DFT results

With r2SCAN on HSE06 geometries, we obtain for the point defect Re_Hf in m-HfO2 (charge +2, spin 1/2, about C1 symmetry, nucleus: Hf with 7 O at 2.02 to 2.26 Å, 3.33 Å from the atom with the most spin) a net spin within the atom's Voronoi cell of 0.001 electrons.